Computed values

Si(OH)2(CH3)(NHSiH3) + H2O → Si(OH)3(CH3) + SiH3(NH2) (in water), non-ionized species at 1 mol·L⁻¹ in pure water, solvent not modeled explicitly; ωB97M-V/SMD//B3LYP-D4 (remark: checked against only a few measurements); Gibbs energy of reaction at 25 °C -37.6 kJ/mol; electronic energy of reaction -25.1 kJ/mol
reaction H3PO4 + Ge(OH)2(GeH3)2 → P(O)(OH)2(OGe(OH)2(GeH3)) + GeH4 in aqueous solution, non-ionized species at 1 mol·L⁻¹ in pure water, solvent not modeled explicitly; r2SCAN-D4/SMD//B3LYP-D4 (remark: checked against only a few measurements); Gibbs energy of reaction at 25 °C -32.6 kJ/mol
the aqueous reaction Cl2 + SiH2(SiH3)2 → SiH3Cl + SiH2Cl(SiH3), undissociated molecules at 1 mol/L in pure water, no explicit solvent; LC-ωPBE-D3(BJ)/SMD//B3LYP-D4 (remark: checked against only a few measurements); Gibbs energy of reaction at 25 °C -350.8 kJ/mol
H2O2 + Si(OH)(OSiH3)3 → Si(OH)(OOH)(OSiH3)2 + SiH3(OH) (in water), non-ionized species at 1 mol·L⁻¹ in pure water, solvent not modeled explicitly; DLPNO-CCSD(T)/CBS//B3LYP-D4 plus ωB97M-V/SMD solvation (remark: checked against only a few measurements); Gibbs energy of reaction at 25 °C 30.0 kJ/mol
CH3C(O)OOH + GeH2(OH)(GeH3) → CH3COOH + GeH(OH)2(GeH3) (in water), non-ionized species at 1 mol·L⁻¹ in pure water, solvent not modeled explicitly; r2SCAN-D4/SMD//B3LYP-D4 (remark: checked against only a few measurements); Gibbs energy of reaction at 25 °C -369.6 kJ/mol
the aqueous reaction Si(CH3)(NH2)2(NHSiH3) + H3PO4 → Si(CH3)(NH2)2(OP(O)(OH)2) + SiH3(NH2), undissociated molecules at 1 mol/L in pure water, no explicit solvent; ωB97M-V/SMD//B3LYP-D4 (remark: checked against only a few measurements); Gibbs energy of reaction at 25 °C -76.3 kJ/mol; electronic energy of reaction -87.2 kJ/mol
transformation of Ti(OH)3(OHf(OH)3) into HfCl(OH)3 and Ti(OH)4 by reaction with HCl under aqueous conditions, non-ionized species at 1 mol·L⁻¹ in pure water, solvent not modeled explicitly; ωB97M-V/C-PCM//B3LYP-D4 (remark: checked against only a few measurements); Gibbs energy of reaction at 25 °C -32.1 kJ/mol
the aqueous reaction HF + GeF(SiH3)3 → GeF2(SiH3)2 + SiH4, undissociated molecules at 1 mol/L in pure water, no explicit solvent; r2SCAN-D4/SMD//B3LYP-D4 (remark: checked against only a few measurements; the continuum hydrates HF too weakly); Gibbs energy of reaction at 25 °C -50.8 kJ/mol
HOCl + SiH(OSiH3)3 → HCl + Si(OH)(OSiH3)3 (in water), non-ionized species at 1 mol·L⁻¹ in pure water, solvent not modeled explicitly; LC-ωPBE-D3(BJ)/SMD//B3LYP-D4 (remark: checked against only a few measurements); Gibbs energy of reaction at 25 °C -362.8 kJ/mol
H2O + Si(OH)2(GeH3)2 → Si(OH)3(GeH3) + GeH4 (in water), non-ionized species at 1 mol·L⁻¹ in pure water, solvent not modeled explicitly; DLPNO-CCSD(T)/CBS//B3LYP-D4 plus ωB97M-V/SMD solvation (remark: checked against only a few measurements); Gibbs energy of reaction at 25 °C -106.2 kJ/mol
the aqueous reaction H2O + Si(SiH3)3(OSiH3) → Si(OH)(SiH3)2(OSiH3) + SiH4, undissociated molecules at 1 mol/L in pure water, no explicit solvent; ωB97M-V/SMD//B3LYP-D4 (remark: checked against only a few measurements); Gibbs energy of reaction at 25 °C -99.6 kJ/mol; electronic energy of reaction -83.4 kJ/mol
NH3 + SiH2(SiH3)2 → SiH(NH2)(SiH3)2 + H2 (in water), non-ionized species at 1 mol·L⁻¹ in pure water, solvent not modeled explicitly; PBE0-D3(BJ)/SMD//B3LYP-D4 (remark: checked against only a few measurements); Gibbs energy of reaction at 25 °C -1.1 kJ/mol